Calculated properties

Within r²SCAN molecular dynamics, the recoil ejection of S from the surface of initially clean Cu(110) surface with S at a coverage of 1.4 × 10¹⁴ cm⁻² (S recoil perpendicular to and away from the surface, outermost site, 5 S–Cu surface bonds, cell area 0.72 nm², 0 K) (remark: this method missed its lab check on differences between elements' cohesive energies; from the kinematics of one elastic head-on hit from behind, so not a sputtering threshold) is found to have a minimum incident He ion energy to reach the recoil threshold of 13.9 eV, a minimum incident Ne ion energy to reach the recoil threshold of 5.78 eV, a minimum incident Ar ion energy to reach the recoil threshold of 5.55 eV, a minimum incident Kr ion energy to reach the recoil threshold of 6.85 eV, a minimum incident Xe ion energy to reach the recoil threshold of 8.69 eV and a lowest primary electron energy able to impart the threshold recoil of 74.6 keV.
Within r²SCAN molecular dynamics, the recoil ejection of Ge from the surface of hydrogen-terminated germanium (100) in the 2×1 reconstruction (one H at each end of every dimer) (outward normal kick, Ge site with 4 Ge-Ge bonds to the surface, 2.72 Å down from the uppermost atom, 1.28 nm² surface cell at 0 K) (remark: this method missed its lab check on differences between elements' cohesive energies; it probably has to squeeze past another atom; from the kinematics of one elastic head-on hit from behind, so not a sputtering threshold) is found to have a minimum incident He ion energy to reach the recoil threshold of 53.9 eV, a minimum incident Ne ion energy to reach the recoil threshold of 15.7 eV, a minimum incident Ar ion energy to reach the recoil threshold of 11.7 eV, a minimum incident Kr ion energy to reach the recoil threshold of 10.7 eV, a minimum incident Xe ion energy to reach the recoil threshold of 11.6 eV and a lowest primary electron energy able to impart the threshold recoil of 278 keV.
The recoil ejection of P from the surface of clean GaP(110) surface (T = 0 K, cell area A = 1.25 nm², outward recoil ⊥ surface, P bound to 4 substrate Ga atoms, height −2.13 Å relative to the topmost atom) was studied in r²SCAN molecular dynamics (remark: not checked against measurements; it probably has to squeeze past another atom; a weaker kick sends it skimming sideways, and might free it in the end; from the kinematics of one elastic head-on hit from behind, so not a sputtering threshold), where its minimum incident He ion energy to reach the recoil threshold equals 27.4 eV, its minimum incident Ne ion energy to reach the recoil threshold equals 11.6 eV, its minimum incident Ar ion energy to reach the recoil threshold equals 11.3 eV, its minimum incident Kr ion energy to reach the recoil threshold equals 14.1 eV, its minimum incident Xe ion energy to reach the recoil threshold equals 18.0 eV and its lowest primary electron energy able to impart the threshold recoil equals 138 keV.
Within r²SCAN molecular dynamics, the recoil ejection of O from the surface of initially bare TiN(100), with N replaced by 2 O at 8.4 per nm² (T = 0 K, cell area A = 0.71 nm², outward recoil ⊥ surface, O bound to 3 substrate Ti atoms, height −0.21 Å relative to the topmost atom) (remark: not checked against measurements; from the kinematics of one elastic head-on hit from behind, so not a sputtering threshold) is found to have a minimum incident He ion energy to reach the recoil threshold of 17.4 eV, a minimum incident Ne ion energy to reach the recoil threshold of 11.3 eV, a minimum incident Ar ion energy to reach the recoil threshold of 13.6 eV, a minimum incident Kr ion energy to reach the recoil threshold of 20.7 eV, a minimum incident Xe ion energy to reach the recoil threshold of 28.8 eV and a lowest primary electron energy able to impart the threshold recoil of 75.6 keV.
The recoil ejection of H from the surface of initially bare Si(100), with buckled dimers (p(2×2)), then modified (added H: 6.8 per nm²) (kick along the outward normal to the H atom, which has 1 H-Si bond to the surface and is outermost, 1.18 nm² cell at 0 K) was studied in r²SCAN molecular dynamics (remark: this method missed its lab check on differences between elements' cohesive energies; from the kinematics of one elastic head-on hit from behind, so not a sputtering threshold), where its minimum incident He ion energy to reach the recoil threshold equals 5.62 eV, its minimum incident Ne ion energy to reach the recoil threshold equals 19.9 eV, its minimum incident Ar ion energy to reach the recoil threshold equals 37.6 eV, its minimum incident Kr ion energy to reach the recoil threshold equals 76.9 eV, its minimum incident Xe ion energy to reach the recoil threshold equals 119 eV and its lowest primary electron energy able to impart the threshold recoil equals 1.66 keV.